Calculated properties

## β-Ga2O3, lithium on the gallium site next to an oxygen vacancy, charge +2, spin 1, on the Ga site with 4 O at a mean 1.84 Å and the O site with 3 Ga at a mean 1.91 Å, about Cs symmetry, nucleus: Ga with 4 O at 1.82 to 1.86 Å, 3.3 Å from the atom with the most spin
DD-PBE0 on HSE06 geometries results
remark: the isotropic part lacks core polarization
⁶⁹Ga isotropic hyperfine coupling: -19.6 MHz
⁶⁹Ga anisotropic hyperfine parameter b (A∥ = a + 2b): 0.41 MHz